DFT results

Within revTPSS, neutral V_I in Ca1 I1 N1 Sr1 (P6₃mc) (supercell of 32 atoms) (remark: doubtful: the moment doesn't fit the electron count, so bands are partly filled on this k-mesh) is found to have a net spin moment of the cell of 0.900 μB and a largest spin moment on one atom of 0.018 μB. Within LDA, Pb substituting for Al (next to 6 Al and 8 Fe) in Fe2NiAl3 (P4/mmm) (1 in 12) (remark: doubtful) is found to have a net spin moment of the cell of 0.000 μB.